Computed values

When ordered Ge0.5Si0.5O2 (C2) is calculated with GGA-PBEsol, the ρ is 2.914 g/cc, the mean NN distance is 1.650 angstrom, the unit-cell parameter a is 4.986 angstrom, the lattice parameter b is 8.910 angstrom, the lattice constant c is 8.454 angstrom and the conventional-cell β is 91.39 deg. We ran GGA-PBEsol on SnZrSr2O6 (Pmm2) and found that its ρ is 5.795 g/cc, its mean NN distance is 2.186 angstrom, its unit-cell parameter a is 4.107 angstrom, its lattice parameter b is 8.155 angstrom, its lattice constant c is 4.117 angstrom and its mean distance between the tin site and the 6 closest atoms is 2.043 angstrom. We ran GGA-PBE on NbZrSr2O6 (P4/mmm) and found that its ρ is 5.414 g/cc, its mean NN distance is 2.215 angstrom, its unit-cell parameter a is 4.115 angstrom, its lattice constant c is 8.248 angstrom and its mean distance between the zirconium site and the 6 closest atoms is 2.073 angstrom. When kesterite-type SnCu2MgS4 is calculated with GGA-PBEsol, the ρ is 4.087 g/cc, the mean NN distance is 2.321 angstrom, the unit-cell parameter a is 5.424 angstrom, the lattice constant c is 11.00 angstrom and the mean distance between the copper site and the 4 closest atoms is 2.284 angstrom. When AlIn6N2As5 (Cm) is calculated with r²SCAN, the ρ is 5.689 g/cc, the mean NN distance is 2.353 angstrom, the unit-cell parameter a is 17.43 angstrom, the lattice parameter b is 4.047 angstrom, the lattice constant c is 9.905 angstrom and the conventional-cell β is 110.8 deg. When rock-salt zirconium nitride (Fm-3m) is calculated with LDA, the ρ is 7.619 g/cc, the mean NN distance is 2.255 angstrom, the unit-cell parameter a is 4.510 angstrom and the mean distance between the nitrogen site and the 6 closest atoms is 2.255 angstrom. Experiment gives it a density of 7.32 g/cm³ (theoretical density) and a = 4.61 Å (rock salt). We ran GGA-PBE on In2ScBN4 (Pm) and found that its ρ is 5.432 g/cc, its mean NN distance is 1.863 angstrom, its unit-cell parameter a is 5.250 angstrom, its lattice parameter b is 3.410 angstrom, its lattice constant c is 5.832 angstrom and its conventional-cell β is 91.47 deg. We ran r²SCAN+D3(BJ) on ZrSSe (R3m) and found that its ρ is 4.661 g/cc, its mean NN distance is 2.623 angstrom, its unit-cell parameter a is 3.626 angstrom and its mean distance between the zirconium site and the 6 closest atoms is 2.646 angstrom.